First-principles data

Task: estimate the r²SCAN+rVV10 result for CrHfN2 in I41/amd.
Answer: formation energy -1.43 eV atom⁻¹

Q: What does WC give for Ru2MoW in P4/mmm, #123 (remark: doubtful: it includes the strain energy of another functional's geometry)?
A: The formation energy is 0.06 eV atom⁻¹.

Task: estimate the PBEsol result for PbSnCa2AsP in Pm, #6 (superlattice, 2/2 stacking).
Answer: formation energy -0.71 eV atom⁻¹

As measured, Ga2Te3 (F-43m) has a formation enthalpy of -199 kJ/mol (298 K, calorimetry).
Q: What does WC give for Ga2Te3 in I41md, #109?
A: The formation energy is -0.23 eV atom⁻¹.

Q: What does LDA give for Mg2SiGeO6 in Amm2, #38 (superlattice, 2/2 stacking) (remark: doubtful: it includes the strain energy of another functional's geometry)?
A: The formation energy is -2.81 eV atom⁻¹.

Task: estimate the PET-OMat-S (machine-learned potential) result for Mo3Nb2Ti in Cmmm, #65.
Answer: formation energy -0.08 eV atom⁻¹

Task: estimate the MACE-MPA-0 (machine-learned potential) result for NiPtAu2Ag4 in Pm (1 + 1 superlattice).
Answer: formation energy 0.06 eV atom⁻¹

Task: estimate the mBEEF result for AlZnY2 in P4/mmm, #123 (remark: doubtful: it includes the strain energy of another functional's geometry).
Answer: formation energy -0.44 eV atom⁻¹

Task: estimate the OFR2 result for Zn2CdMgSe4 in Pmm2, #25 (remark: doubtful: it includes the strain energy of another functional's geometry).
Answer: formation energy -0.86 eV atom⁻¹

Q: What does r²SCAN give for V4TaZr in Pmma, #51 (superlattice, 2/2 stacking)?
A: The formation energy is -0.01 eV atom⁻¹.

Q: What does vdW-DF-C09 give for NaCuMnSe2 in P3m1 (remark: doubtful: it includes the strain energy of another functional's geometry)?
A: The formation energy is -0.44 eV atom⁻¹.

Q: What does PBEsol give for Cu3Hf2 in P4/nmm, #129?
A: The formation energy is -0.15 eV atom⁻¹.